Simulation summary

According to LDA, orthorhombic Ge₂PtSeTe₂ in Imm2 (remark: doubtful: it includes the strain energy of another functional's geometry) has an enthalpy of formation of 0.04 eV atom⁻¹.